First-principles data

## cubic ytterbium dodecaboride in #225
DFT-r2SCAN results
shear modulus: 205 GPa
Young's modulus: 467 GPa

## orthorhombic CdGaON in #33
r²SCAN+rVV10 results
shear modulus: 49 GPa
Young's modulus: 131 GPa